Relaxed structures from a DFT study of these cases:
- H in place of one Mo atom 0.1 Å below the Mo/Si-terminated tetragonal MoSi2(110) surface; H sits at the side of the vacancy
- H in place of one Mo atom 2.3 Å below the Mo/Si-terminated tetragonal MoSi2(110) surface; H sits at the side of the vacancy
- H in place of one Mo atom 4.6 Å below the Mo/Si-terminated tetragonal MoSi2(110) surface; H sits at the side of the vacancy

They can include metastable forms, forms that only their symmetry keeps from distorting, and reference structures, such as a clean host or a free molecule. Many lattices were held, and may come from another functional. Learned potentials proposed many of the starting structures, and made any amorphous part.

A slab (1 H, 17 Mo and 36 Si atoms), relaxed in rev-vdW-DF2 with the first 18 atoms held:
54
Lattice="7.8727 0 0 -3.9298 6.8142 0 0 0 24.9" pbc="T T F"
Si -0.647 1.121 5.5
Mo 1.969 1.136 5.5
Si 4.585 1.15 5.5
Mo -1.965 3.407 5.5
Si 0.651 3.421 5.5
Si 3.292 3.393 5.5
Si -3.283 5.693 5.5
Si -0.642 5.664 5.5
Mo 1.974 5.678 5.5
Mo 0 0 7.773
Si 2.616 0.014 7.773
Si -1.318 2.286 7.773
Si 1.322 2.257 7.773
Mo 3.938 2.271 7.773
Si -2.612 4.529 7.773
Mo 0.004 4.543 7.773
Si 2.62 4.557 7.773
Si 1.327 6.8 7.773
Si -0.648 1.124 10.044
Mo 1.966 1.134 10.035
Mo -1.961 3.409 10.034
Si 0.652 3.419 10.045
Si -3.282 5.691 10.046
Si -0.644 5.666 10.046
Mo 1.973 5.678 10.047
Si 4.586 1.149 10.052
Si 3.292 3.393 10.05
Mo 0.011 0.005 12.312
Si 2.628 0.017 12.311
Si 1.327 2.269 12.308
Mo 3.943 2.271 12.302
Si 6.549 2.279 12.31
Mo -0.007 4.535 12.314
Si 2.627 4.542 12.343
Si 5.25 4.526 12.31
Si 1.321 6.809 12.34
Si -0.645 1.118 14.589
Mo 1.981 1.151 14.56
Si 0.653 3.421 14.59
Mo 5.893 3.393 14.588
Si -0.643 5.671 14.581
Mo 1.971 5.677 14.57
Si 4.584 5.697 14.571
Si 4.583 1.173 14.681
Si 3.306 3.366 14.684
Mo 0.035 0.002 16.732
Mo -0.005 4.559 16.731
Si 2.644 0.082 16.797
Si 1.181 2.251 16.848
Si 2.633 4.523 16.841
Si -2.5 4.714 16.774
Si 6.458 2.311 16.898
Si 1.448 6.656 16.9
H 5.548 2.397 18.11

A slab (1 H, 17 Mo and 36 Si atoms), relaxed in rev-vdW-DF2 with the first 18 atoms held:
54
Lattice="7.8727 0 0 -3.9298 6.8142 0 0 0 24.9" pbc="T T F"
Si -0.647 1.121 5.5
Mo 1.969 1.136 5.5
Si 4.585 1.15 5.5
Mo -1.965 3.407 5.5
Si 0.651 3.421 5.5
Si 3.292 3.393 5.5
Si -3.283 5.693 5.5
Si -0.642 5.664 5.5
Mo 1.974 5.678 5.5
Mo 0 0 7.773
Si 2.616 0.014 7.773
Si -1.318 2.286 7.773
Si 1.322 2.257 7.773
Mo 3.938 2.271 7.773
Si -2.612 4.529 7.773
Mo 0.004 4.543 7.773
Si 2.62 4.557 7.773
Si 1.327 6.8 7.773
Mo 1.977 1.14 10.033
Si 4.598 1.151 10.04
Mo -1.963 3.406 10.025
Si 0.647 3.411 10.037
Si 3.302 3.404 10.045
Si -0.655 5.663 10.039
Mo 1.967 5.674 10.036
Si 7.22 1.13 10.071
Si 4.595 5.681 10.075
Si 2.613 0.004 12.286
Si 5.246 0.002 12.304
Mo 7.866 0.004 12.296
Si 1.32 2.268 12.298
Mo 3.935 2.266 12.298
Mo 0.017 4.549 12.286
Si 2.634 4.542 12.308
Si -1.331 2.318 12.4
Si -2.589 4.499 12.455
Mo 1.947 1.119 14.543
Si 0.657 3.407 14.55
Si -0.593 5.729 14.52
Si 7.239 1.087 14.589
Si 4.627 1.226 14.6
Si 3.343 3.384 14.6
Mo 1.975 5.687 14.556
Si 4.563 5.699 14.593
H -1.392 4.31 15.488
Mo 3.933 2.266 16.743
Mo -0.111 4.492 16.664
Si 6.493 2.266 16.756
Mo 3.93 6.774 16.758
Si 2.59 0.028 16.87
Si 1.302 2.223 16.867
Si 2.566 4.541 16.885
Si 1.305 6.737 16.9
Si 5.196 4.485 17.021

A slab (1 H, 17 Mo and 36 Si atoms), relaxed in rev-vdW-DF2 with the first 18 atoms held:
54
Lattice="7.8727 0 0 -3.9298 6.8142 0 0 0 24.9" pbc="T T F"
Si -0.647 1.121 5.5
Mo 1.969 1.136 5.5
Si 4.585 1.15 5.5
Mo -1.965 3.407 5.5
Si 0.651 3.421 5.5
Si 3.292 3.393 5.5
Si -3.283 5.693 5.5
Si -0.642 5.664 5.5
Mo 1.974 5.678 5.5
Mo 0 0 7.773
Si 2.616 0.014 7.773
Si -1.318 2.286 7.773
Si 1.322 2.257 7.773
Mo 3.938 2.271 7.773
Si -2.612 4.529 7.773
Mo 0.004 4.543 7.773
Si 2.62 4.557 7.773
Si 1.327 6.8 7.773
Mo 1.98 1.141 10.044
Si 4.593 1.149 10.039
Si 7.223 1.12 10.046
Si 0.652 3.412 10.034
Si 3.298 3.402 10.042
Mo 5.905 3.405 10.04
Si -0.652 5.667 10.037
Mo 1.966 5.672 10.048
Si -3.279 5.686 10.066
Si 2.621 0.005 12.313
Mo 7.863 0.01 12.29
Si -1.253 2.307 12.301
Si 1.337 2.271 12.318
Mo 3.961 2.274 12.338
Mo 0.013 4.546 12.295
Si 2.629 4.549 12.328
Si 1.312 6.795 12.31
Si -2.592 4.55 12.374
H 5.218 2.487 13.598
Mo 1.936 1.114 14.548
Si 7.224 1.083 14.598
Si 0.558 3.406 14.59
Si 3.235 3.375 14.644
Si -0.712 5.572 14.586
Mo 1.963 5.686 14.567
Si 4.551 5.693 14.583
Si 4.504 1.066 14.69
Si 6.495 2.304 16.704
Mo -0.069 4.503 16.727
Si 5.249 4.476 16.743
Mo 3.934 2.274 16.756
Mo 3.927 6.789 16.759
Si 2.589 0.012 16.895
Si 1.302 2.227 16.89
Si 2.563 4.557 16.905
Si 1.312 6.739 16.942

A slab (1 H, 17 Mo and 36 Si atoms), relaxed in rev-vdW-DF2 with the first 18 atoms held:
54
Lattice="7.8727 0 0 -3.9298 6.8142 0 0 0 24.9" pbc="T T F"
Si -0.647 1.121 5.5
Mo 1.969 1.136 5.5
Si 4.585 1.15 5.5
Mo -1.965 3.407 5.5
Si 0.651 3.421 5.5
Si 3.292 3.393 5.5
Si -3.283 5.693 5.5
Si -0.642 5.664 5.5
Mo 1.974 5.678 5.5
Mo 0 0 7.773
Si 2.616 0.014 7.773
Si -1.318 2.286 7.773
Si 1.322 2.257 7.773
Mo 3.938 2.271 7.773
Si -2.612 4.529 7.773
Mo 0.004 4.543 7.773
Si 2.62 4.557 7.773
Si 1.327 6.8 7.773
Mo 1.964 1.134 10.032
Si 7.216 1.12 10.022
Mo -1.96 3.411 10.029
Si 0.661 3.41 10.036
Si -0.647 5.679 10.038
Mo 1.973 5.672 10.029
Si 4.591 5.686 10.036
Si 4.569 1.181 10.136
Si 3.309 3.367 10.114
Si -1.241 2.302 12.248
Si 2.637 0.06 12.313
Si 1.408 2.259 12.314
Si -2.613 4.543 12.279
Mo 0.007 4.544 12.296
Si 2.61 4.565 12.311
Si 1.321 6.775 12.291
Mo 3.913 6.808 12.292
H 4.931 2.327 13.358
Mo 5.844 3.362 14.505
Mo 1.932 5.675 14.547
Mo 1.93 1.115 14.557
Si 7.208 1.104 14.606
Si 0.604 3.4 14.595
Si 3.226 3.365 14.617
Si -0.698 5.631 14.592
Si 4.556 5.674 14.59
Si 4.501 1.084 14.664
Mo -0.061 4.508 16.731
Mo 3.924 6.796 16.742
Mo 3.91 2.26 16.756
Si 2.57 4.555 16.84
Si 2.578 0.012 16.891
Si 1.298 2.22 16.887
Si 6.504 2.277 16.88
Si 5.23 4.487 16.871
Si 1.311 6.746 16.878

A slab (1 H, 17 Mo and 36 Si atoms), relaxed in rev-vdW-DF2 with the first 18 atoms held:
54
Lattice="7.8727 0 0 -3.9298 6.8142 0 0 0 24.9" pbc="T T F"
Si -0.647 1.121 5.5
Mo 1.969 1.136 5.5
Si 4.585 1.15 5.5
Mo -1.965 3.407 5.5
Si 0.651 3.421 5.5
Si 3.292 3.393 5.5
Si -3.283 5.693 5.5
Si -0.642 5.664 5.5
Mo 1.974 5.678 5.5
Mo 0 0 7.773
Si 2.616 0.014 7.773
Si -1.318 2.286 7.773
Si 1.322 2.257 7.773
Mo 3.938 2.271 7.773
Si -2.612 4.529 7.773
Mo 0.004 4.543 7.773
Si 2.62 4.557 7.773
Si 1.327 6.8 7.773
Si -0.634 1.128 10.039
Mo 1.967 1.133 10.029
Si 4.538 1.108 10.025
Si 0.658 3.417 10.046
Mo 1.97 5.689 10.027
Si 3.266 3.39 10.073
Mo 5.889 3.387 10.066
Si -0.657 5.658 10.05
Si 4.59 5.686 10.056
H 5.088 2.418 11.345
Mo 0.003 0.016 12.301
Si 2.677 0.084 12.316
Si 1.443 2.278 12.314
Mo 0.037 4.559 12.292
Si 2.646 4.584 12.308
Si 1.35 6.801 12.321
Si -1.199 2.315 12.401
Si -2.573 4.575 12.359
Mo 2.004 5.69 14.538
Si -0.615 1.134 14.632
Mo 2.002 1.157 14.555
Si 4.597 1.209 14.562
Mo -1.931 3.428 14.564
Si 0.686 3.434 14.616
Si 3.347 3.377 14.575
Si -3.249 5.715 14.618
Si -0.615 5.688 14.612
Mo 0.043 0.023 16.759
Mo 3.971 2.289 16.771
Mo 0.025 4.556 16.752
Si 2.643 4.585 16.823
Si 1.362 6.805 16.817
Si 2.645 0.052 16.882
Si -1.301 2.319 16.889
Si 1.37 2.261 16.885
Si -2.576 4.528 16.889
